HSE06 at r2SCAN's lattice gives a complex of a Hf-on-Al substitution and a H interstitial in AlN (q = -1, point group C1) an interatomic distance d_H–Al from the defect H, averaged over 2 adjacent Al atoms of 1.808 angstrom.